DFT results

* bare monoclinic HfO2(001), surface Hf atom (bonded to 5 O, and to Cl of the adsorbate; 0.8 Å below the adsorbate-free surface's top heavy atom; one of 2 alike) beside reacted SiCl4 (split into Cl3Si (on Hf and O) and Cl (on Hf)), coverage 0.95 per nm²: r²SCAN+rVV10 (remark: the surface is metastable, as it has a lower form; includes a rearrangement of the slab; other products may be lower) shortest Hf–O bond length 1.96 angstrom, longest Hf–O bond 2.19 angstrom, Hf(surface)-Cl(adsorbate) bond distance 2.58 angstrom